Calculated properties

Within B3LYP-D4/C-PCM, the fourth transition state in the aqueous cleavage of the Zr-O bond of Zr(OH)F2-OZr(OH)3 (a cluster model of ZrO2) by H2O2 (keeping its O-O bond) (3 further explicit waters, etchant at 1 mol/L, a path on which the metal first binds the new group; at this point: Zr-O breaks) is found to have a Zr-O distance (bond to the leaving group) of 2.934 Å and a magnitude of the imaginary frequency of 112 cm-1. Within PW6B95-D3(BJ)//ωB97X-D3(BJ), the gas-phase protolysis GeCl3F + HF → GeCl2F2 + HCl (remark: the same calculation in ωB97M-V missed its lab check on activation energies) is found to have an activation enthalpy at 298 K (from separated reactants, singlet path) of 97.0 kJ/mol. the decomposition of surface-bound HCOOH to surface-bound HCOO and H on Rh(211) with 2.8 coadsorbed CH2CHCH2 per nm² (lateral cell area: 1.07 nm²) was studied in harmonic transition-state theory on RPBE//rev-vdW-DF2, where its log10 of the backward rate constant in s⁻¹ (300 °C, per site at unit coverages) equals 6.4. an adatom of Pt on free-standing monolayer InSe was studied in DFT-HSE06 (remark: a charge is only barely stable; such values missed their lab check), where its transition level above valence band (+1/0) equals 0.13 eV, its transition level below conduction band (+1/0) equals 2.14 eV and its transition level relative to the vacuum level (+1/0) equals -6.30 eV. A Si–Mg defect pair (Si(Ga)–Mg(Ga)) in β-Ga2O3 (C2/m) (net charge 0, Ga site (CN = 6) + Ga site (CN = 4), symmetry C1) was studied in PBEsol at r2SCAN's lattice, where its mean distance from Si to 4 O neighbours (for the defect's Si) equals 1.658 Å. A surface F atom (bonded to Hf; 0.5 Å below the adsorbate-free surface's top heavy atom) beside reacted AlHMe2 (split into CH3Al (on F) and CH4 (with no bond to the surface)) on fluorinated (-111) surface of monoclinic HfO2 with 18.3 F atoms per nm² (adsorption density 0.76 nm⁻²) was studied in PBEsol ΔSCF on r2SCAN+rVV10 geometries (remark: its lab check passed, but had no case like this; the surface is metastable, as it has a lower form; other products may be lower), where its core-level F 1s binding energy (from the vacuum level of the adsorbate-free surface, calibrated to one measured line) equals 691.15 eV. Within G0W0@ωB97X-D3(BJ)//ωB97X-D3(BJ), gaseous Mo(CO)5 (name: pentacarbonylmolybdenum) (remark: not checked against measurements) is found to have a binding energy of occupied level 7 (counted from the highest, with levels of like energy grouped) of 18.2 eV, a binding energy of occupied level 8 (counted from the highest, with levels of like energy grouped) of 18.9 eV, a binding energy of occupied level 9 (counted from the highest, with levels of like energy grouped) of 19.2 eV, a binding energy of occupied level 10 (counted from the highest, with levels of like energy grouped) of 33.9 eV and a binding energy of occupied level 11 (counted from the highest, with levels of like energy grouped) of 34.8 eV. Within DFT-r2SCAN, a Si substitutional on In (Si(In)) in CuAu-type In0.5Ga0.5As (alternate (001) planes of In and Ga, unlike the mostly random real alloy, charge +1, D2d-symmetric) is found to have a mean distance from Si to 4 As neighbours (for the defect's Si, 64-site cell, one k-point) of 2.419 Å and a net spin moment of 0 μB. the gas-phase dissociation Ni(CO)2(NCMe) → Ni(CO)(NCMe) + CO (NCMe: acetonitrile) was studied in PBE0-D3(BJ)//ωB97X-D3(BJ) (remark: not checked against measurements), where its bond dissociation energy at 0 K equals 1.30 eV. Within DFT-r2SCAN, interstitial H in zinc-blende ZnSe (F-43m) (charge -1) (remark: such values missed their lab check, which had only other elements) is found to have an initial-state Zn 2p binding-energy shift from the perfect crystal (mean over 2 atoms 1.8 Å from the defect's centre) of -0.74 eV, an initial-state Zn 2p binding-energy shift from the perfect crystal (mean over 2 atoms 2.5 Å from the defect's centre) of -0.46 eV, an initial-state Se 3d binding-energy shift from the perfect crystal (one atom 2.9 Å from the defect's centre, the lower in value of 2 sorts there) of -0.67 eV, an initial-state Se 3d binding-energy shift from the perfect crystal (mean over 4 atoms 2.9 Å from the defect's centre, the higher in value of 2 sorts there) of -0.44 eV, an initial-state Se 3d binding-energy shift from the perfect crystal (one atom 3.0 Å from the defect's centre) of -0.32 eV and an initial-state Se 3d binding-energy shift from the perfect crystal (one atom 4.6 Å from the defect's centre) of -0.62 eV. Er at the In position in tetragonal InAlP₂ (P4̄m2, no. 115) was studied in r2SCAN with HSE06 band edges, where its only stable charge equals 0.00 e. the reaction Sc(CH3NC(CH3)NCH2)Cp2* → ScCp2* + CH3NC(CH3)NCH2* on Sc/Si-terminated ScSi(010) (axes c < a < b) was studied in harmonic transition-state theory on rev-vdW-DF2 (remark: this method missed its lab check on barriers; an adsorbate's ring lies on the surface, and has nearly left its metal; only an estimate, as no saddle converged), where its log10 of the forward rate constant in s⁻¹ (200 °C) equals 1.9, its log10 of the forward rate constant in s⁻¹ (300 °C) equals 3.8 and its log10 of the forward rate constant in s⁻¹ (400 °C) equals 5.1.